[BEEF-vdW on rescaled rev-vdW-DF2 geometries] subsurface O interstitial in RhAl(110) (Al/Rh termination), the most weakly bound atom of an adsorbed layer of 5.3 O atoms/nm² (4 per cell), with the others left on the surface, most stable site 2.15 to 4.3 Å deep (remark: the same calculation in rev-vdW-DF2 missed its lab check on pure metals): E_rel with respect to O_ads = 3.50 eV
[r2SCAN-D4/SMD//B3LYP-D4] the aqueous cleavage of the Si-O bond of SiF3-OSi(NH2)3 (a cluster model of silicon oxynitride) by HF, 3 further explicit waters, etchant at 1 mol/L, associative path (remark: this method missed its lab check): ΔG_RC relative to isolated reactants (T = 25 °C) = 3.7 kJ mol⁻¹, Gibbs energy change from the separated reactants to the first intermediate (adduct) at 25 °C = -19.5 kJ mol⁻¹, ΔG(separated reactants → TS2) at 25 °C with 2 H transfers in TS2 = -17.9 kJ mol⁻¹, ΔG of the second intermediate vs. separated reactants (adduct, 25 °C) = -32.9 kJ mol⁻¹, G_rel of TS3 (Si–F formation + H transfer, 25 °C, zero at isolated reactants) = 0.3 kJ mol⁻¹, Gibbs free energy change for forming the third intermediate (adduct) from the isolated reactants at 25 °C = -29.0 kJ mol⁻¹
[rev-vdW-DF2] flake-C13 adsorbed on Mo(321), flake-C13: three fused rings of six bare carbon atoms, around one that they share (remark: this method missed its lab check): energy of formation from CH4(g) and H2(g) = 16.98 eV
[DFT (PBEsol)] polar orthorhombic (Pca21) ZrO2 with Sb on 18.8% of the cation sites and compensating vacancies on 4.69% of the O sites, stress-free, one quasi-random Zr26Sb6O61 cell, uniform polarization reversal with oxygen crossing the cation planes, through Pbcm (remark: not checked against measurements): ΔE_sw (switching barrier) = 146.5 meV per formula unit, ΔE between final and initial polarization states, E_final − E_initial, with dopants kept on their original sites = 48.4 meV per formula unit, half the switched polarization along c = 72.2 μC/cm²
[r2SCAN-D4//ωB97X-D3(BJ)] the gas-phase dissociative ionization e⁻ + GaH3(NCMe) → GaH2(NCMe)⁺ + H + 2 e⁻, NCMe: acetonitrile (remark: not checked against measurements): 0 K thermochemical limit for the reaction = 8.81 eV
[HSE06-D3(BJ) on r2SCAN+rVV10 geometries] lone CO molecule on substrate-free graphene with a C6 ring vacancy whose 6 perimeter carbon sites are occupied by nitrogen (remark: r2SCAN+rVV10 missed its lab check on the few such cases measured; one such state, which may not be the lowest): energy relative to the free gas (chemisorbed) = 0.43 eV
[harmonic transition-state theory on RPBE//rev-vdW-DF2] RhCl2* → RhCl* + Cl* on Rh(211) precovered with 5.6 CO/nm², 1.07 nm² cell: log10(k_f/s⁻¹) at 200 °C = 7.0, log10(k_f/s⁻¹) at 300 °C = 8.0, log10(k_f/s⁻¹) at 400 °C = 8.7, log10 of the reverse rate constant in s⁻¹ at 300 °C, per site at unit coverages = 9.4
[DFT (PBEsol)] Al on Hf's site in a stack of amorphous HfO2 between TaN(001) electrodes, 2.4 Å from the electrode's outer plane at interface 1, at a site bonded to 1 N + 6 O, 8.0×10¹³ per cm² (remark: one site in one model; includes another atom's leaving its site): Bader electron transfer from the defect to the electrode = 1.16, aluminum Bader charge = 2.49 e
[PBEsol on HSE06 geometries] 4H-SiC (P63mc), native carbon interstitial (C_{i}), 4H polytype, charge 0, spin 1, about Cs symmetry, nucleus: C with 4 Si at 1.86 to 1.89 Å, 2.77 Å from the atom with the most spin, mean of 2 alike: carbon-13 contact hyperfine coupling = 11.4 MHz, axial component b of the carbon-13 hyperfine tensor (A∥ = a + 2b) = 1.79 MHz, net unpaired spin inside the atomic Voronoi polyhedron = 0.034 electrons
[scalar-relativistic CCSD(T)] neutral N atom interacting with a neutral Au atom in vacuum, lowest electronic state found, head-on collision, by centre-of-mass energy (remark: not checked against measurements): turning-point distance for a collision energy of 1 eV = 1.517 Å, turning-point distance for a collision energy of 3 eV = 1.438 Å, turning-point distance for a collision energy of 10 eV = 1.290 Å, turning-point distance for a collision energy of 30 eV = 1.108 Å, turning-point distance for a collision energy of 100 eV = 0.880 Å, turning-point distance for a collision energy of 300 eV = 0.678 Å
[HSE06 on r2SCAN geometries] amorphous Ga2O3, Ga atom (bonded to 4 O; 2.39 Å from the defect) at an O vacancy holding two H (charge +2; as one H on metal and a hydroxyl; the missing O was bonded to 3 Ga; nearest metals Ga at 1.8 Å, Ga at 1.8 Å, Ga at 2.6 Å, Ga at 3.1 Å and Ga at 3.5 Å) (remark: such values missed their lab check; a learned potential made the glass): ⁷¹Ga quadrupolar coupling constant C_Q = -20.5 MHz
[HISS] V_O with 2 added F near the a-Al2O3/a-In3GaZn2O8 interface, 0.6 Å into the amorphous In3GaZn2O8 from interface 2 (remark: one site in one model; not checked against measurements): energy required to remove 2 F as free atoms, with the charge staying at 0 = 10.75 eV
[optB88-vdW//rev-vdW-DF2] reaction Ti(N(CH3)2)3(Cp)* → Ti(CH3NCH2)(N(CH3)2)2(Cp)* + H* on Si-terminated TiSi(210) (axes b < c < a) (remark: this method puts whole depositions too far uphill): ΔE_rxn (species adsorbed separately) = 0.30 eV
[ωB97X-D3(BJ)] gaseous SeO2Cl⁻, singlet, anion of: chlorodioxoselenium: q_Hirshfeld(Se) = 0.37 e, charge on each oxygen atom by Hirshfeld partitioning = -0.46 e, q_Hirshfeld(Cl) = -0.44 e
[transition-state theory on rev-vdW-DF2//r2SCAN+rVV10] α-cristobalite SiO2(101) with 4.9 Cl per nm², HfCl4 adsorbed, 1.63 nm² cell, gas at 10 Pa (remark: not checked against measurements): base-10 logarithm of the equilibrium fractional coverage of the intact adsorbate at 250 °C, without reactions = -10.7
[HSE06-D3//r2SCAN+rVV10] Co(acac)3 on a hydroxylated α-Al2O3(0001) slab with 15.3 nm⁻² bridging OH, coverage 0.73 per nm², intact (remark: not checked against measurements): E_ad (negative values indicate attraction to the surface) = -1.10 eV
[r2SCAN+rVV10] a-Si4O5N2, reaction Si-O + H2O → Si-OH + H-O of one molecule with one Si-O bond, at one 1.67 Å bond picked for a low product, with the attacked Si bonded to 3 O and 1 N, and the leaving O to 2 Si at an angle of 91° to the bond, with the molecule beside it, before it reacts (remark: a learned potential made the glass): Bader effective charge of the Si being attacked = 3.21 e, partial charge (Bader) on the leaving O = -1.62 e, QTAIM charge of the molecule's O atom = -1.26 e, Bader charge of the transferred hydrogen = 0.64 e
[r2SCAN+rVV10] palladium film strained to the in-plane lattice constant of bare TaC(100), 3 monolayers: vacuum level relative to the Fermi level = 4.71 eV, nearest-neighbour distance between first-layer atoms and substrate C atoms = 2.02 Å, first-layer Bader charge per atom = -0.15 e, unsigned Hirshfeld spin moment per atom in the outermost layer = 0.27 μB, d-band center of the top layer relative to the Fermi level = -1.71 eV
[PBEsol ΔSCF on r2SCAN+rVV10 geometries] bare TiN(100), N atom (bonded to O, and to Ti of the surface) of intact adsorbed NO, coverage 0.86 per nm² (remark: not checked against measurements): N 1s binding energy shift relative to N bonded to 3 H in gas-phase NH3, with the work function of the adsorbate-free surface added = -5.31 eV
[HSE06 ΔSCF on r2SCAN geometries] a-Ga-Zn-O (cation ratio Ga:Zn = 1:2), O atom (neighbours Zn at 1.90 Å (which has 4 O), Zn at 1.91 Å (3 O), Zn at 1.93 Å (4 O); 2.94 Å from the defect) at an O vacancy holding two H (charge 0; as two H on metals; the missing O was bonded to 1 Ga and 3 Zn; nearest metals Zn at 1.6 Å, Ga at 1.9 Å, Zn at 1.9 Å, Zn at 3.0 Å and Zn at 3.2 Å) (remark: not checked against measurements; a learned potential made the glass): XPS chemical shift ΔE_b of the O 1s level relative to its mean in the defect-free film = -1.24 eV
[ωB97M(2)//PBE0-D3(BJ)] gas-phase reaction Zr(MeCp)(OtBu)3 → Zr(MeCp)(OH)(OtBu)2 + Me2C=CH2 (remark: not checked against measurements): heat of reaction at 298 K (ΔH, negative if exothermic) = 79.3 kJ mol⁻¹
[DFT (PBEsol)] Co1 Si2, {100}-microfaceted close-packed step (A step) on the (111) surface, fluorite structure, unreconstructed, terrace ending in a whole Si-Co-Si layer, one layer high, from the vicinal (112) surface with terraces 8.7 Å wide, second lowest-energy edge termination in PBEsol at midway chemical potentials, whose least coordinated atom is Si with 5 neighbours, stoichiometric, for the Si atom with 6 neighbours within 2.76 Å: z − z_bulk (z along the outward normal of the vicinal surface) = -0.18 Å, mean bond strain with respect to the bulk crystal = -2.8 %
[HSE06 hybrid DFT] monoclinic HfO2 (P21/c), Se on O's site, on the O site with 3 Hf neighbours at a mean 2.08 Å, net spin 1 μB at charge +1 and 0 μB at charge 0 (remark: it has rearranged away from the named sites; one charge is never the lowest (negative U); such barriers missed their lab check, and real ones can be far lower): classical barrier to electron trapping by the defect in charge state +1, from configuration-coordinate curves = 1.07 eV, nonradiative electron capture barrier in the Marcus approximation, charge state +1 before capture = 1.50 eV
[r2SCAN ΔSCF] InGaZnO4 (P2/m), Se on O's site, Ga and Zn ordered in rows, charge +2, on the O site with 2 Ga at 1.90 Å and 2 Zn at 1.99 to 2.34 Å, atom: O with 1 Se at 1.84 Å and 2 In at 2.16 to 2.48 Å, 1.8 Å from the defect (remark: such values missed their lab check): O 1s binding energy shift with respect to the corresponding site in the pristine bulk = 1.83 eV, ΔE_B(O 1s) relative to the perfect-crystal O site average = 1.60 eV, initial-state component of the oxygen 1s XPS chemical shift, referenced to the same crystallographic site in the defect-free host = 2.06 eV, final-state relaxation contribution to the O 1s BE shift from the perfect-lattice value at the same site = -0.23 eV